We ran PET-MAD, by classical dynamics on Sc5Te6 in C2/m (temperature: 1200) and found that its linear thermal expansivity α averaged over 300–1200 K in MD with a foundation potential is 17.4 ppm/°C.